DFT results

AlGa7P7Sb (No. 8) by SevenNet-0 (machine-learned potential) => bulk elastic modulus 71 GPa